At the r2SCAN+rVV10 level, monoclinic Rb₂KHoF₆ in P2₁/c shows a crystallographic density Dx of 4.24 g/cm^3 and an energy relative to competing phases of 4 meV per atom.
At the r2SCAN level, tetragonal V₄Al in I4/mmm shows a maximum local magnetic moment of 1.84 Bohr magnetons, a magnetic polarization J of 0.00 T and an absolute value of the spin polarization at EF of 0.0 %.
At the HSEsol level, defect chalcopyrite HgGa₂Te₄ shows a theoretical smallest direct gap of 1.51 eV, a theoretical band gap including spin-orbit coupling of 1.19 eV, a crystallographic density Dx of 6.45 g/cm^3 and an energy relative to competing phases of -21 meV per atom. As measured, it has a density of 6.42 g/cm³ (tetragonal defect chalcopyrite type, directly measured density).
According to PBE, CrMn2C2 in Pnma has a maximum local magnetic moment of 1.09 Bohr magnetons, a magnetic polarization J of 0.00 T, an absolute value of the spin polarization at EF of 0.0 % and an energy by which FM order is favored over the best competing order of -6 meV per magnetic atom.
At the r2SCAN level, trigonal PaOsP in P-3m1 shows a crystallographic density Dx of 13.64 g/cm^3, an E_coh per atom of 6.88 eV per atom and a D(EF) of 0.41 per eV per atom.
According to r2SCAN+rVV10, Cd2Zn2TlAs3 in P63/mmc has a mean atomic volume of 24.0 A^3/atom.
According to r2SCAN+U, Sm2MnO4 in I4/mmm has a crystallographic density Dx of 7.26 g/cm^3 and an energy relative to competing phases of 104 meV per atom.
At the PBE level, tetragonal KFe₂P₂ in I4/mmm shows a crystallographic density Dx of 3.85 g/cm^3, an energy relative to competing phases of -3 meV per atom, an E_coh per atom of 4.07 eV per atom and a D(EF) of 0.76 per eV per atom.
According to r2SCAN, W2ReB in Pnma has a mean atomic volume of 13.0 A^3/atom.
According to PBE, rhombohedral SrHfO₃ in R-3c has a crystallographic density Dx of 7.45 g/cm^3, an energy relative to competing phases of 5 meV per atom and an E_coh per atom of 6.80 eV per atom. In experiments on SrHfO3 (orthorhombic perovskite, Pnma), the density is 7.6 g/cm³.
At the r2SCAN level, tetragonal TiCuH in P4/nmm shows a mean atomic volume of 10.2 A^3/atom.
At the HSE06 level, orthorhombic PtSeS in Pnma shows a theoretical smallest direct gap of 1.22 eV.
According to PBE, cubic Cs₂TlMnF₆ in Fm-3m has a crystallographic density Dx of 5.16 g/cm^3, an energy relative to competing phases of 20 meV per atom, an E_coh per atom of 3.92 eV per atom and a D(EF) of 0.11 per eV per atom.
At the r2SCAN level, monoclinic K₂NiO₃ in C2/m shows a magnetic moment per atom of 0.00 μB/atom.
According to HSEsol, rhombohedral Ba₃LaAs₃ in R3c has a magnetic moment per atom of 0.00 μB/atom.
According to r2SCAN+U, Cd2CoFeO6 in R-3 has a maximum local magnetic moment of 3.43 Bohr magnetons, a magnetic polarization J of 0.56 T, an absolute value of the spin polarization at EF of 100 % and an energy by which FM order is favored over the best competing order of 43 meV per magnetic atom.